Calculated properties

Pt2SSe3, Sb_Se (site 5 of 6) in a sheet, 16.7% Sb by DFT-LDA (remark: doubtful) → work function 5.9 eV
PtGe2, (110) film, about 11 Å thick by r2SCAN meta-GGA → work function 4.8 eV
Zr2Co2Au (P4/mbm), (100) surface, 6.9 Å film by r2SCAN meta-GGA → work function 3.6 eV
L21 YAu2In(110), 4.9 Å film by HSE06 hybrid DFT → work function 4.0 eV
orthorhombic Ti3Ru(010) (Immm), 8.9 Å film by DFT-LDA → work function 4.7 eV
cubic TiIrPdCu(110) (F-43m), 4.3 Å film by r2SCAN meta-GGA (remark: doubtful: the cells may differ in a second way, such as a distortion that only some of them made, so their differences needn't come from the stated change) → work function 4.6 eV
tetragonal TaNb9(101) (P4/mmm), 6.4 Å film by r2SCAN+D3(BJ) → work function 3.6 eV
monoclinic AgBi2F8(110) (C2/m), 3.5 Å film by HSE06 hybrid DFT → work function 7.0 eV
tetragonal nickel monoboride(110) (I41/amd), 5.2 Å film by HSE06 hybrid DFT → work function 5.4 eV
Zr2AgAl2 (P4/mbm), (100) surface, 13.2 Å film by vdW-DF3-opt2 (remark: doubtful: the k-mesh, or the interpolation on it, may be too coarse) → work function 4.0 eV
Sr2Au2Bi (Cmmm), (110) surface, 13.5 Å film by HSE06 hybrid DFT (remark: doubtful) → work function 2.6 eV
Rh2Co3 (R-3m), (10-11) surface, 4.5 Å film by r2SCAN meta-GGA → work function 4.6 eV
Ru2Co2NiSi10, (110) thin film, about 9 Å thick (on the ordered crystal's own axes), with V for the outermost Co by HSE12 (remark: doubtful: this k-mesh is coarse for a metal) → work function 4.1 eV
tetragonal Sc5CN4(110) (I4/m), 10.1 Å film by HISS (remark: doubtful) → work function 4.3 eV
SiAs, neutral As-on-Si antisite (site 2 of 3) in a sheet, 36-atom cell by DFT-LDA → work function 4.1 eV
HfNbSn2S8, neutral S vacancy (site 5 of 8) in a sheet, 36-atom cell by r2SCAN meta-GGA (remark: doubtful) → work function 5.5 eV
Ti2VMo2, (0001) thin film, about 14 Å thick (on the ordered crystal's own axes) by DFT (PBEsol) → work function 3.6 eV
Pt3Ag7, (110) film, about 9 Å thick ({111} on the underlying cubic axes), with Cu for the outermost Ag by HSE06 hybrid DFT → work function 4.8 eV
tetragonal MoIr2Co(100) (I4/mmm), 5.7 Å film by r2SCAN meta-GGA → work function 5.0 eV
orthorhombic Pt3Ni(110) (Pmmm), 8.8 Å film by DFT (PBEsol) → work function 5.7 eV
tetragonal WCo2Pt(100) (I-4m2), 9.1 Å film by DFT (PBEsol) → work function 5.0 eV
LiZrSe2, (11-20) thin film, about 11 Å thick, with S for the outermost Se by r2SCAN meta-GGA → work function 3.9 eV
In3AsS2 (Immm), (001) surface, 11.9 Å film by r2SCAN meta-GGA (remark: doubtful) → work function 4.6 eV
rhombohedral InSb2Te4 (R-3m), two-dimensional crystal, 1 layer by DFT-LDA → work function 4.8 eV
LaIrGe2, (001) thin film, about 9 Å thick, with Pt for the outermost Ir by HSE06 hybrid DFT → work function 4.0 eV
rhombohedral Sc2Hf2Zr(10-11) (R-3m), 8.2 Å film by DFT (PBEsol) → work function 3.6 eV
trigonal HfZrNb2N4(11-20) (P3m1), 4.6 Å film by r2SCAN meta-GGA → work function 3.9 eV
rhombohedral Zr3VSe8 (R-3m), two-dimensional crystal, 2 layers by vdW-DF → work function 5.8 eV
tetragonal SrMgHfPt2(100) (I-4m2), 8.7 Å film by HSE06 hybrid DFT → work function 3.3 eV
orthorhombic ZrPtSi2(001) (Cmcm), 9.8 Å film by MS-B86bl → work function 4.3 eV
rhombohedral Fe3Ni(0001) (R-3m), 4.0 Å film by DFT-LDA → work function 3.9 eV
cubic BaBi3(311) (Pm-3m), 9.1 Å film by r2SCAN meta-GGA → work function 3.2 eV